Calculated properties

formula & symmetry & case & functional & remark & result \\
\hline
Ga3NPAs & P3m1, trigonal & Si substitutional on As (Si_As) (site 1 of 2), substituted fraction x = 1/8 & DFT (PBEsol) & doubtful: the moment doesn't fit the electron count, so bands are partly filled on this k-mesh & computed ε(lowest unoccupied) − ε(highest occupied) 0.000 eV \\
AgHg2AlTe4 & I-42m & In substituting for Hg, 25% In & BLYP & - & computed ε(lowest unoccupied) − ε(highest occupied) 0.000 eV \\
Ti3Al & P63/mmc & Pb substituting for Ti, 8.33% Pb & hybrid DFT (HSE06) & - & computed ε(lowest unoccupied) − ε(highest occupied) 0.000 eV \\
Ag3PTe4 & Pmn21 & Br substituting for Te (site 3 of 3), 12.5% Br & hybrid DFT (HSE06) & - & computed ε(lowest unoccupied) − ε(highest occupied) 0.000 eV \\
Tl2Te3 (thallium telluride) & C2/m, monoclinic & Se substitutional on Te (Se_Te) (4-fold site), substituted fraction x = 1/18 & vdW-DF2 & - & computed ε(lowest unoccupied) − ε(highest occupied) 0.083 eV \\
Ga4CdSb4Se & Cm, monoclinic & S substitutional on Sb (S_Sb) (site 2 of 4), substituted fraction x = 1/12 & hybrid DFT (HSE06) & - & computed ε(lowest unoccupied) − ε(highest occupied) 0.000 eV \\
GaAlNP & P3m1 & neutral Ga vacancy, 36-atom cell & SCAN & - & computed ε(lowest unoccupied) − ε(highest occupied) 0.000 eV \\
Cu3N & Pm-3m & W substituting for Cu, 1 in 24 & hybrid DFT (HSE06) & doubtful: the moment doesn't fit the electron count, so bands are partly filled on this k-mesh & computed ε(lowest unoccupied) − ε(highest occupied) 0.000 eV; total magnetization of the cell 1.5 μB; largest local magnetic moment (spin contribution) 1.166 μB \\
Ca2Ta2O7 (calcium tantalum oxide) & Fd-3m, cubic & Au substitutional on Ca (Au_Ca), substituted fraction x = 1/8 & HSE12s & - & computed ε(lowest unoccupied) − ε(highest occupied) 1.933 eV; total magnetization of the cell 1 μB; largest local magnetic moment (spin contribution) 0.655 μB \\
HfPdSi (hafnium palladium silicide) & Pnma, orthorhombic & neutral interstitial Pd (Pd_i), calculated in a cell of 24 atoms & optB88-vdW & - & computed ε(lowest unoccupied) − ε(highest occupied) 0.000 eV \\
In5GaSb6 & P2 & neutral Ga-on-In antisite (site 3 of 3), 24-atom cell & r²SCAN+D3(BJ) & - & computed ε(lowest unoccupied) − ε(highest occupied) 0.000 eV \\
alpha-InCuSe2 & - & Br substitutional on Se (Br_Se), substituted fraction x = 1/16 & DFT (r2SCAN) & - & computed ε(lowest unoccupied) − ε(highest occupied) 0.000 eV \\
4H-Ge & P63/mmc & Pd substituting for Ge (site 2 of 2), 1 in 32 & DFT (r2SCAN) & - & computed ε(lowest unoccupied) − ε(highest occupied) 0.000 eV \\
AgBa2SbO6 & I4/m, tetragonal & neutral O monovacancy (V_O) (5-fold site), calculated in a cell of 50 atoms & BEEF-vdW & - & computed ε(lowest unoccupied) − ε(highest occupied) 0.207 eV \\
Mg4Si4SeO11 & P1 & middle pair & DD-RSH-CAM & - & computed ε(lowest unoccupied) − ε(highest occupied) 5.268 eV \\
In3AlAsSb3 & C2 & neutral Al interstitial, 48-atom cell & DFT (PBEsol) & - & computed ε(lowest unoccupied) − ε(highest occupied) 0.000 eV \\